Relaxed structures from a DFT study of the reaction O-Co(iPr-amd)* + H2S → O-Co(SH)* + HiPr-amd (co-reactant's ligand exchange; following O-H* + Co(iPr-amd)2 → O-Co(iPr-amd)* + HiPr-amd; the grafted Co is bonded to one O and one OH of the surface; iPr-amd = N,N'-diisopropylacetamidinato) on α-cristobalite SiO2(101) with 4.9 single silanols per nm²

They can include metastable forms and reference structures, such as a clean host or a free molecule. Learned potentials proposed many of the starting structures, and made any amorphous part.

A slab (CoH16O64SSi32, net moment 3 μB), relaxed in r2SCAN+rVV10 with the first 40 atoms held:
114
Lattice="12.8567 0 0 -2.0524 12.6918 0 0 0 27.5" pbc="T T F"
H 7.08 2.814 6
H 3.353 5.987 6
H -0.375 9.16 6
H 8.755 12.333 6
H 1.73 0.184 6.474
H 10.859 3.357 6.474
H 7.132 6.53 6.474
H 3.405 9.703 6.474
O 5.86 1.102 7.332
O 2.133 4.275 7.332
O 11.262 7.448 7.332
O 7.535 10.621 7.332
Si 6.589 2.542 7.355
Si 2.862 5.715 7.355
Si -0.866 8.888 7.355
Si 8.264 12.061 7.355
Si 2.254 0.294 7.843
O 9.266 0.518 7.774
Si 11.383 3.467 7.843
O 5.539 3.691 7.774
Si 7.656 6.64 7.843
O 1.812 6.864 7.774
Si 3.929 9.813 7.843
O 10.942 10.037 7.774
O 0 2.816 7.898
O 9.129 5.989 7.898
O 5.402 9.162 7.898
O 1.675 12.335 7.898
Si 5.232 0.017 8.345
O 2.383 1.84 8.29
Si 1.505 3.19 8.345
O 11.512 5.013 8.29
Si 10.634 6.363 8.345
O 7.785 8.186 8.29
Si 6.907 9.536 8.345
O 4.058 11.358 8.29
O 7.806 2.577 8.414
O 4.078 5.75 8.414
O 0.351 8.923 8.414
O 9.48 12.096 8.414
Si 9.106 1.72 8.849
Si 10.78 11.239 8.85
O 10.408 2.675 8.865
Si 5.375 4.892 8.858
O 6.68 5.844 8.864
Si 1.648 8.065 8.853
O 2.955 9.016 8.865
O -0.774 12.194 8.863
O 5.285 0.645 9.83
O 1.539 3.833 9.822
O 10.63 6.997 9.83
O 6.944 10.155 9.835
O 8.919 1.139 10.347
O 10.578 10.674 10.346
O 5.166 4.332 10.36
O 1.426 7.503 10.351
O 0.067 2.172 11.215
O 5.52 8.454 11.248
O 1.76 11.643 11.19
Si 4.586 0.366 11.251
Si 0.867 3.58 11.262
O 9.187 5.352 11.281
Si 9.98 6.766 11.288
Si 6.295 9.873 11.279
O 3.574 1.574 11.581
O -0.14 4.789 11.607
O 8.979 7.982 11.646
O 5.259 11.082 11.602
Si 9.412 1.361 11.873
Si 5.638 4.505 11.903
Si 1.912 7.696 11.884
Si 11.081 10.888 11.87
O 10.877 0.747 12.125
O 7.115 3.892 12.106
O 3.382 7.06 12.074
O -0.316 10.246 12.082
O -1.635 12.456 12.24
O 9.499 2.92 12.258
O 5.732 6.058 12.336
O 2.045 9.253 12.293
O 5.742 0.359 12.403
Si 12.425 1.131 12.359
O 2.025 3.559 12.392
Si 8.65 4.293 12.391
O 11.16 6.769 12.391
Si 4.916 7.451 12.379
O 7.428 9.922 12.427
Si 1.221 10.65 12.373
Si 3.338 2.681 12.742
Si 5.052 12.25 12.687
O 8.359 0.549 12.813
O 4.604 3.68 12.84
Si -0.385 5.904 12.76
O 0.882 6.907 12.849
Si 8.79 9.111 12.802
O 10.026 10.147 12.836
O -0.218 1.823 13.82
O 5.15 8.224 13.785
O 1.486 11.389 13.778
O 8.786 4.926 13.876
H 3.208 0.952 14.143
O 3.013 1.9 14.136
H 0.679 1.775 14.178
H 9.674 5.095 14.212
O -0.714 5.176 14.175
O 4.782 11.499 14.164
H -0.424 4.265 14.288
O 8.691 8.473 14.281
H 5.389 10.763 14.339
H 8.031 7.793 14.437
H 4.485 8.247 14.497
Co 2.907 10.982 14.857
S 3.417 9.371 16.24
H 2.183 8.841 16.32

A slab (CoH16O64SSi32, net moment 1 μB), relaxed in r2SCAN+rVV10 with the first 40 atoms held:
114
Lattice="12.8567 0 0 -2.0524 12.6918 0 0 0 27.5" pbc="T T F"
H 7.08 2.814 6
H 3.353 5.987 6
H -0.375 9.16 6
H 8.755 12.333 6
H 1.73 0.184 6.474
H 10.859 3.357 6.474
H 7.132 6.53 6.474
H 3.405 9.703 6.474
O 5.86 1.102 7.332
O 2.133 4.275 7.332
O 11.262 7.448 7.332
O 7.535 10.621 7.332
Si 6.589 2.542 7.355
Si 2.862 5.715 7.355
Si -0.866 8.888 7.355
Si 8.264 12.061 7.355
Si 2.254 0.294 7.843
O 9.266 0.518 7.774
Si 11.383 3.467 7.843
O 5.539 3.691 7.774
Si 7.656 6.64 7.843
O 1.812 6.864 7.774
Si 3.929 9.813 7.843
O 10.942 10.037 7.774
O 0 2.816 7.898
O 9.129 5.989 7.898
O 5.402 9.162 7.898
O 1.675 12.335 7.898
Si 5.232 0.017 8.345
O 2.383 1.84 8.29
Si 1.505 3.19 8.345
O 11.512 5.013 8.29
Si 10.634 6.363 8.345
O 7.785 8.186 8.29
Si 6.907 9.536 8.345
O 4.058 11.358 8.29
O 7.806 2.577 8.414
O 4.078 5.75 8.414
O 0.351 8.923 8.414
O 9.48 12.096 8.414
Si 9.106 1.72 8.849
O 10.407 2.675 8.865
Si 5.377 4.891 8.858
O 6.68 5.847 8.864
Si 1.65 8.067 8.859
O 2.956 9.019 8.862
Si 10.778 11.237 8.852
O -0.776 12.192 8.863
O 5.275 0.65 9.826
O 1.521 3.827 9.827
O 10.645 7.002 9.825
O 6.931 10.17 9.828
O 8.918 1.143 10.348
O 10.557 10.666 10.345
O 5.183 4.324 10.36
O 1.457 7.526 10.37
Si 4.555 0.39 11.241
O 0.046 2.183 11.246
O 9.165 5.358 11.242
O 5.469 8.497 11.237
O 1.72 11.672 11.19
Si 0.848 3.591 11.27
Si 9.965 6.767 11.263
Si 6.255 9.91 11.262
O 3.553 1.614 11.549
O -0.153 4.812 11.605
O 8.956 7.985 11.595
O 5.233 11.125 11.587
Si 9.392 1.371 11.879
Si 5.633 4.519 11.907
Si 1.908 7.748 11.915
Si 11.045 10.874 11.876
O -0.349 10.247 12.091
O 10.852 0.756 12.153
O 7.113 3.928 12.158
O 3.38 7.136 12.16
O -1.682 12.442 12.243
O 9.49 2.934 12.251
O 5.727 6.082 12.302
O 2.014 9.306 12.321
O 5.711 0.399 12.393
Si 12.404 1.13 12.382
O 2.008 3.584 12.399
Si 8.66 4.314 12.383
O 11.121 6.78 12.393
Si 4.931 7.482 12.395
O 7.397 9.954 12.406
Si 1.178 10.695 12.391
Si 3.322 2.698 12.734
Si 5.015 12.28 12.685
O 8.324 0.578 12.815
O 4.589 3.702 12.837
Si -0.404 5.933 12.751
O 0.854 6.941 12.843
Si 8.729 9.098 12.753
O 9.988 10.106 12.834
O -0.223 1.796 13.849
O 8.902 4.986 13.846
O 5.183 8.199 13.836
O 1.396 11.496 13.767
H 3.164 0.936 14.094
O 3.005 1.893 14.113
O 4.715 11.537 14.149
H 0.68 1.752 14.193
H 9.808 4.941 14.181
O -0.766 5.215 14.166
H 6.059 8.079 14.224
O 8.388 8.377 14.17
H 5.208 10.725 14.338
H -0.327 4.386 14.382
H 8.806 7.532 14.364
Co 2.837 11.365 14.888
S 3.401 10.336 16.668
H 2.207 10.334 17.29

A slab (CoH16O64SSi32, net moment 3 μB), relaxed in r2SCAN+rVV10 with the first 40 atoms held:
114
Lattice="12.8567 0 0 -2.0524 12.6918 0 0 0 27.5" pbc="T T F"
H 7.08 2.814 6
H 3.353 5.987 6
H -0.375 9.16 6
H 8.755 12.333 6
H 1.73 0.184 6.474
H 10.859 3.357 6.474
H 7.132 6.53 6.474
H 3.405 9.703 6.474
O 5.86 1.102 7.332
O 2.133 4.275 7.332
O 11.262 7.448 7.332
O 7.535 10.621 7.332
Si 6.589 2.542 7.355
Si 2.862 5.715 7.355
Si -0.866 8.888 7.355
Si 8.264 12.061 7.355
Si 2.254 0.294 7.843
O 9.266 0.518 7.774
Si 11.383 3.467 7.843
O 5.539 3.691 7.774
Si 7.656 6.64 7.843
O 1.812 6.864 7.774
Si 3.929 9.813 7.843
O 10.942 10.037 7.774
O 0 2.816 7.898
O 9.129 5.989 7.898
O 5.402 9.162 7.898
O 1.675 12.335 7.898
Si 5.232 0.017 8.345
O 2.383 1.84 8.29
Si 1.505 3.19 8.345
O 11.512 5.013 8.29
Si 10.634 6.363 8.345
O 7.785 8.186 8.29
Si 6.907 9.536 8.345
O 4.058 11.358 8.29
O 7.806 2.577 8.414
O 4.078 5.75 8.414
O 0.351 8.923 8.414
O 9.48 12.096 8.414
Si 9.107 1.721 8.848
O 10.408 2.676 8.865
Si 5.377 4.891 8.857
O 6.679 5.847 8.864
Si 1.649 8.067 8.855
O 2.956 9.017 8.863
Si 10.78 11.237 8.853
O -0.776 12.194 8.863
O 5.273 0.654 9.822
O 1.528 3.828 9.827
O 10.649 7.006 9.823
O 6.913 10.166 9.833
O 8.927 1.141 10.347
O 10.577 10.661 10.347
O 5.19 4.316 10.357
O 1.434 7.519 10.359
Si 4.564 0.389 11.24
O 0.069 2.175 11.245
O 9.171 5.362 11.239
O 1.735 11.667 11.197
Si 0.864 3.587 11.273
Si 9.973 6.77 11.264
O 5.483 8.503 11.28
Si 6.262 9.919 11.285
O 3.554 1.606 11.552
O -0.144 4.802 11.612
O 8.968 7.987 11.603
O 5.243 11.133 11.629
Si 9.418 1.377 11.871
Si 5.65 4.508 11.901
Si 1.917 7.72 11.894
Si 11.076 10.866 11.876
O 10.875 0.753 12.143
O 7.13 3.914 12.148
O 3.383 7.081 12.091
O -0.317 10.241 12.097
O 9.522 2.941 12.236
O -1.655 12.435 12.242
O 5.748 6.071 12.294
O 2.056 9.277 12.304
O 5.726 0.416 12.379
Si 12.428 1.121 12.378
O 2.023 3.582 12.404
Si 8.675 4.311 12.375
O 11.133 6.775 12.39
Si 4.919 7.453 12.392
O 7.424 9.969 12.409
Si 1.217 10.673 12.393
Si 3.337 2.694 12.736
Si 5.03 12.314 12.704
O 8.354 0.597 12.821
O 4.608 3.691 12.834
Si -0.395 5.928 12.752
O 0.868 6.931 12.842
Si 8.75 9.104 12.759
O 10.018 10.102 12.835
O -0.202 1.783 13.849
O 8.912 4.975 13.843
O 1.498 11.399 13.794
O 5.054 8.127 13.862
H 3.254 0.956 14.139
O 3.017 1.896 14.119
H 0.703 1.738 14.188
H 9.821 4.941 14.173
O -0.761 5.215 14.17
O 8.413 8.397 14.182
O 4.724 11.658 14.2
H 5.92 8.111 14.286
H -0.314 4.392 14.392
H 8.812 7.542 14.373
H 5.449 11.263 14.698
Co 2.915 10.81 14.848
S 3.466 9.535 16.49
H 2.941 10.278 17.485

A slab (CoH16O64SSi32, net moment 1 μB), relaxed in r2SCAN+rVV10 with the first 40 atoms held:
114
Lattice="12.8567 0 0 -2.0524 12.6918 0 0 0 27.5" pbc="T T F"
H 7.08 2.814 6
H 3.353 5.987 6
H -0.375 9.16 6
H 8.755 12.333 6
H 1.73 0.184 6.474
H 10.859 3.357 6.474
H 7.132 6.53 6.474
H 3.405 9.703 6.474
O 5.86 1.102 7.332
O 2.133 4.275 7.332
O 11.262 7.448 7.332
O 7.535 10.621 7.332
Si 6.589 2.542 7.355
Si 2.862 5.715 7.355
Si -0.866 8.888 7.355
Si 8.264 12.061 7.355
Si 2.254 0.294 7.843
O 9.266 0.518 7.774
Si 11.383 3.467 7.843
O 5.539 3.691 7.774
Si 7.656 6.64 7.843
O 1.812 6.864 7.774
Si 3.929 9.813 7.843
O 10.942 10.037 7.774
O 0 2.816 7.898
O 9.129 5.989 7.898
O 5.402 9.162 7.898
O 1.675 12.335 7.898
Si 5.232 0.017 8.345
O 2.383 1.84 8.29
Si 1.505 3.19 8.345
O 11.512 5.013 8.29
Si 10.634 6.363 8.345
O 7.785 8.186 8.29
Si 6.907 9.536 8.345
O 4.058 11.358 8.29
O 7.806 2.577 8.414
O 4.078 5.75 8.414
O 0.351 8.923 8.414
O 9.48 12.096 8.414
Si 9.107 1.721 8.848
Si 10.779 11.239 8.85
O 10.408 2.675 8.865
Si 5.375 4.893 8.86
O 6.681 5.844 8.864
Si 1.646 8.065 8.854
O 2.955 9.015 8.865
O -0.774 12.193 8.863
O 5.286 0.632 9.837
O 1.54 3.834 9.822
O 10.634 7 9.827
O 6.953 10.15 9.836
O 8.92 1.143 10.347
O 1.414 7.504 10.35
O 10.564 10.675 10.344
O 5.169 4.343 10.368
O 0.081 2.156 11.208
O 5.523 8.441 11.236
O 1.76 11.626 11.199
Si 4.589 0.347 11.259
Si 0.871 3.57 11.26
O 9.19 5.343 11.263
Si 9.982 6.758 11.282
Si 6.303 9.857 11.276
O 3.585 1.559 11.596
O -0.147 4.768 11.608
O 8.976 7.968 11.643
O 5.269 11.07 11.598
Si 9.417 1.364 11.871
Si 5.635 4.513 11.914
Si 1.899 7.687 11.884
Si 11.07 10.879 11.869
O 10.882 0.75 12.121
O 7.115 3.907 12.118
O 3.374 7.056 12.055
O -0.33 10.227 12.062
O -1.637 12.445 12.247
O 9.496 2.921 12.265
O 2.025 9.239 12.309
O 5.748 0.33 12.415
Si 12.432 1.125 12.357
O 2.031 3.551 12.388
Si 8.655 4.298 12.388
O 5.72 6.064 12.363
O 11.158 6.756 12.387
Si 4.901 7.457 12.375
O 7.425 9.9 12.435
Si 1.199 10.636 12.378
Si 3.341 2.673 12.749
Si 5.072 12.235 12.683
O 8.366 0.548 12.809
O 4.607 3.674 12.844
Si -0.391 5.886 12.759
O 0.88 6.882 12.847
Si 8.791 9.091 12.805
O 10.014 10.141 12.835
O -0.213 1.824 13.814
O 5.102 8.261 13.771
O 1.43 11.4 13.778
O 8.812 4.952 13.863
O 3.01 1.903 14.146
H 3.189 0.951 14.161
H 0.682 1.773 14.178
H 9.709 5.077 14.199
O -0.739 5.158 14.17
O 4.831 11.474 14.164
H -0.43 4.253 14.295
O 8.702 8.442 14.279
H 5.336 10.648 14.262
H 8.163 7.656 14.399
H 4.404 8.312 14.451
Co 2.952 11.115 14.729
S 3.176 9.424 16.068
H 4.319 9.791 16.683

A slab (CoH16O64SSi32, net moment 3 μB), relaxed in r2SCAN+rVV10 with the first 40 atoms held:
114
Lattice="12.8567 0 0 -2.0524 12.6918 0 0 0 27.5" pbc="T T F"
H 7.08 2.814 6
H 3.353 5.987 6
H -0.375 9.16 6
H 8.755 12.333 6
H 1.73 0.184 6.474
H 10.859 3.357 6.474
H 7.132 6.53 6.474
H 3.405 9.703 6.474
O 5.86 1.102 7.332
O 2.133 4.275 7.332
O 11.262 7.448 7.332
O 7.535 10.621 7.332
Si 6.589 2.542 7.355
Si 2.862 5.715 7.355
Si -0.866 8.888 7.355
Si 8.264 12.061 7.355
Si 2.254 0.294 7.843
O 9.266 0.518 7.774
Si 11.383 3.467 7.843
O 5.539 3.691 7.774
Si 7.656 6.64 7.843
O 1.812 6.864 7.774
Si 3.929 9.813 7.843
O 10.942 10.037 7.774
O 0 2.816 7.898
O 9.129 5.989 7.898
O 5.402 9.162 7.898
O 1.675 12.335 7.898
Si 5.232 0.017 8.345
O 2.383 1.84 8.29
Si 1.505 3.19 8.345
O 11.512 5.013 8.29
Si 10.634 6.363 8.345
O 7.785 8.186 8.29
Si 6.907 9.536 8.345
O 4.058 11.358 8.29
O 7.806 2.577 8.414
O 4.078 5.75 8.414
O 0.351 8.923 8.414
O 9.48 12.096 8.414
Si 9.106 1.72 8.85
O 10.408 2.674 8.865
Si 5.376 4.893 8.859
O 6.681 5.844 8.864
Si 1.647 8.065 8.853
O 2.955 9.015 8.865
Si 10.78 11.239 8.85
O -0.774 12.194 8.862
O 5.284 0.643 9.831
O 1.538 3.831 9.824
O 10.632 6.998 9.828
O 6.952 10.151 9.835
O 8.916 1.143 10.35
O 1.415 7.506 10.35
O 10.578 10.673 10.346
O 5.168 4.345 10.367
O 0.063 2.165 11.212
O 5.523 8.444 11.238
O 1.758 11.635 11.188
Si 4.585 0.358 11.251
Si 0.864 3.573 11.262
O 9.193 5.338 11.268
Si 9.98 6.757 11.283
Si 6.299 9.863 11.275
O 3.574 1.567 11.583
O -0.144 4.781 11.606
O 8.971 7.967 11.642
O 5.26 11.072 11.591
Si 9.402 1.356 11.879
Si 5.631 4.514 11.914
Si 1.901 7.693 11.883
Si 11.074 10.885 11.873
O 10.871 0.747 12.129
O 7.11 3.91 12.121
O 3.373 7.057 12.058
O -0.321 10.247 12.089
O -1.644 12.453 12.246
O 9.483 2.913 12.277
O 2.035 9.247 12.302
O 5.744 0.349 12.401
Si 12.42 1.129 12.36
O 2.021 3.549 12.393
Si 8.651 4.296 12.392
O 5.716 6.064 12.366
O 11.156 6.763 12.388
Si 4.901 7.46 12.375
O 7.425 9.906 12.431
Si 1.216 10.649 12.377
Si 3.335 2.673 12.745
Si 5.049 12.231 12.683
O 8.354 0.534 12.815
O 4.6 3.676 12.842
Si -0.391 5.895 12.759
O 0.878 6.896 12.848
Si 8.789 9.094 12.801
O 10.015 10.141 12.831
O -0.221 1.826 13.819
O 5.103 8.274 13.765
O 1.49 11.395 13.777
O 8.809 4.955 13.867
H 3.215 0.946 14.148
O 3.013 1.893 14.138
O 4.778 11.453 14.146
H 0.674 1.772 14.178
H 9.706 5.074 14.203
O -0.734 5.165 14.17
H -0.425 4.26 14.292
O 8.698 8.444 14.274
H 5.323 10.656 14.26
H 8.185 7.639 14.386
H 4.454 8.258 14.491
Co 2.907 10.953 14.848
S 3.299 9.323 16.243
H 4.458 9.759 16.775

A slab (CoH16O64SSi32, net moment 3 μB), relaxed in r2SCAN+rVV10 with the first 40 atoms held:
114
Lattice="12.8567 0 0 -2.0524 12.6918 0 0 0 27.5" pbc="T T F"
H 7.08 2.814 6
H 3.353 5.987 6
H -0.375 9.16 6
H 8.755 12.333 6
H 1.73 0.184 6.474
H 10.859 3.357 6.474
H 7.132 6.53 6.474
H 3.405 9.703 6.474
O 5.86 1.102 7.332
O 2.133 4.275 7.332
O 11.262 7.448 7.332
O 7.535 10.621 7.332
Si 6.589 2.542 7.355
Si 2.862 5.715 7.355
Si -0.866 8.888 7.355
Si 8.264 12.061 7.355
Si 2.254 0.294 7.843
O 9.266 0.518 7.774
Si 11.383 3.467 7.843
O 5.539 3.691 7.774
Si 7.656 6.64 7.843
O 1.812 6.864 7.774
Si 3.929 9.813 7.843
O 10.942 10.037 7.774
O 0 2.816 7.898
O 9.129 5.989 7.898
O 5.402 9.162 7.898
O 1.675 12.335 7.898
Si 5.232 0.017 8.345
O 2.383 1.84 8.29
Si 1.505 3.19 8.345
O 11.512 5.013 8.29
Si 10.634 6.363 8.345
O 7.785 8.186 8.29
Si 6.907 9.536 8.345
O 4.058 11.358 8.29
O 7.806 2.577 8.414
O 4.078 5.75 8.414
O 0.351 8.923 8.414
O 9.48 12.096 8.414
Si 9.108 1.72 8.851
O 10.407 2.677 8.865
Si 5.378 4.895 8.857
O 6.681 5.848 8.863
Si 1.649 8.063 8.852
O 2.952 9.02 8.862
Si 10.779 11.236 8.856
O -0.777 12.194 8.862
O 1.506 3.846 9.812
O 10.645 7.009 9.822
O 6.965 10.184 9.815
O 5.227 0.628 9.854
O 1.455 7.459 10.334
O 10.577 10.656 10.348
O 8.927 1.149 10.355
O 5.196 4.353 10.37
O 0.051 2.19 11.244
Si 0.823 3.615 11.249
O 9.179 5.363 11.245
O 5.438 8.532 11.179
Si 6.253 9.927 11.225
Si 4.521 0.424 11.295
Si 9.965 6.781 11.262
O 1.639 11.737 11.293
O 5.234 11.155 11.504
O -0.202 4.821 11.574
O 8.945 7.992 11.586
O 3.598 1.69 11.67
Si 9.395 1.376 11.89
Si 5.653 4.587 11.909
Si 1.908 7.716 11.869
Si 11.046 10.869 11.888
O 3.386 7.116 12.136
O -0.364 10.225 12.149
O 10.858 0.777 12.177
O 7.116 3.969 12.176
O 2.024 9.285 12.184
O -1.686 12.441 12.233
O 9.475 2.939 12.268
O 5.777 6.158 12.283
Si 12.419 1.137 12.387
O 1.992 3.668 12.356
Si 8.669 4.332 12.395
O 11.119 6.807 12.394
Si 4.923 7.523 12.35
O 7.368 9.954 12.392
Si 1.177 10.65 12.436
O 5.694 0.357 12.455
Si -0.414 5.939 12.733
Si 8.707 9.104 12.743
Si 5.036 12.244 12.665
O 8.317 0.571 12.81
Si 3.312 2.841 12.789
O 0.861 6.928 12.821
O 9.958 10.119 12.83
O 4.59 3.832 12.861
O -0.177 1.805 13.847
O 5.152 8.3 13.777
O 8.924 5.013 13.851
O 1.47 11.211 13.892
O -0.766 5.213 14.148
H 4.912 10.463 14.091
O 4.738 11.42 14.079
H 0.734 1.772 14.177
O 2.901 2.22 14.22
H 9.833 4.968 14.181
H 6.041 8.209 14.151
O 8.346 8.376 14.153
H 8.742 7.516 14.332
H -0.325 4.382 14.354
Co 2.864 12.119 14.658
H 3.6 1.914 14.841
S 5.294 1.148 15.953
H 4.636 0.692 17.036

A slab (CoH16O64SSi32, net moment 3 μB), relaxed in r2SCAN+rVV10 with the first 40 atoms held:
114
Lattice="12.8567 0 0 -2.0524 12.6918 0 0 0 27.5" pbc="T T F"
H 7.08 2.814 6
H 3.353 5.987 6
H -0.375 9.16 6
H 8.755 12.333 6
H 1.73 0.184 6.474
H 10.859 3.357 6.474
H 7.132 6.53 6.474
H 3.405 9.703 6.474
O 5.86 1.102 7.332
O 2.133 4.275 7.332
O 11.262 7.448 7.332
O 7.535 10.621 7.332
Si 6.589 2.542 7.355
Si 2.862 5.715 7.355
Si -0.866 8.888 7.355
Si 8.264 12.061 7.355
Si 2.254 0.294 7.843
O 9.266 0.518 7.774
Si 11.383 3.467 7.843
O 5.539 3.691 7.774
Si 7.656 6.64 7.843
O 1.812 6.864 7.774
Si 3.929 9.813 7.843
O 10.942 10.037 7.774
O 0 2.816 7.898
O 9.129 5.989 7.898
O 5.402 9.162 7.898
O 1.675 12.335 7.898
Si 5.232 0.017 8.345
O 2.383 1.84 8.29
Si 1.505 3.19 8.345
O 11.512 5.013 8.29
Si 10.634 6.363 8.345
O 7.785 8.186 8.29
Si 6.907 9.536 8.345
O 4.058 11.358 8.29
O 7.806 2.577 8.414
O 4.078 5.75 8.414
O 0.351 8.923 8.414
O 9.48 12.096 8.414
Si 9.103 1.719 8.847
Si 5.38 4.895 8.846
O 10.409 2.67 8.865
O 6.681 5.849 8.865
Si 1.649 8.065 8.86
O 2.954 9.016 8.863
Si 10.775 11.239 8.854
O -0.774 12.19 8.866
O 5.254 0.641 9.836
O 1.554 3.8 9.838
O 10.679 7.007 9.821
O 6.925 10.172 9.826
O 8.874 1.145 10.336
O 5.208 4.312 10.345
O 1.452 7.498 10.361
O 10.537 10.697 10.356
O 0.146 2.085 11.25
O 9.28 5.285 11.208
O 1.828 11.589 11.24
Si 4.648 0.315 11.293
Si 0.906 3.511 11.282
Si 10.035 6.717 11.266
O 5.512 8.488 11.254
Si 6.291 9.908 11.284
O -0.124 4.696 11.636
O 8.996 7.892 11.63
O 3.596 1.497 11.687
O 5.275 11.103 11.657
Si 9.423 1.316 11.847
Si 5.734 4.526 11.86
Si 1.946 7.662 11.9
Si 11.074 10.822 11.879
O 10.888 0.652 11.967
O -0.31 10.189 11.974
O 7.2 3.903 12.09
O 3.429 7.046 12.078
O 9.583 2.875 12.248
Si 8.753 4.255 12.348
O 5.823 6.08 12.265
O 5.809 0.372 12.411
Si 12.399 1.058 12.354
O 2.087 3.521 12.402
O 11.203 6.721 12.385
Si 4.961 7.447 12.372
O 2.039 9.205 12.352
O 7.476 9.91 12.382
Si 1.207 10.595 12.384
O -1.663 12.371 12.365
Si 3.444 2.715 12.716
O 8.402 0.564 12.838
O 4.69 3.72 12.81
Si -0.351 5.84 12.764
O 0.931 6.817 12.842
Si 8.774 9.031 12.764
O 10.061 10.007 12.843
Si 5.097 12.237 12.807
O 12.517 1.847 13.771
O 8.957 4.947 13.81
O 1.319 11.312 13.806
O 5.094 8.101 13.851
O 3.3 1.986 14.212
H 9.855 4.913 14.167
O -0.703 5.112 14.179
H 5.987 8.24 14.192
O 8.424 8.326 14.187
H -0.436 4.188 14.263
H 8.727 7.421 14.318
O 4.986 11.598 14.285
H 4.414 10.834 14.399
H -0.157 1.338 14.583
Co 2.736 0.051 14.703
H 3.292 2.56 14.987
S 1.298 0.699 16.212
H -0.883 12.282 16.96

A molecule (C8H18N2), relaxed in r2SCAN+rVV10:
28
C8H18N2
H 0.162 2.188 1.183
C 0.65 -2.893 0.198
C -0.619 -2.049 0.303
C -1.696 -2.573 -0.643
N -0.307 -0.681 -0.058
C -0.309 0.24 0.829
C -0.594 0.073 2.304
N -0.076 1.54 0.451
C 0.363 1.891 -0.893
C 1.825 1.518 -1.126
C 0.113 3.373 -1.117
H 1.054 -2.824 -0.814
H 0.444 -3.942 0.422
H 1.414 -2.534 0.89
H -1.002 -2.139 1.331
H -1.938 -3.615 -0.421
H -2.606 -1.978 -0.559
H -1.344 -2.507 -1.674
H -1.617 -0.271 2.461
H 0.072 -0.669 2.746
H -0.471 1.011 2.843
H -0.257 1.301 -1.571
H 2.117 1.727 -2.157
H 2.477 2.096 -0.465
H 1.974 0.456 -0.934
H 0.417 3.663 -2.124
H -0.941 3.619 -0.988
H 0.696 3.976 -0.413
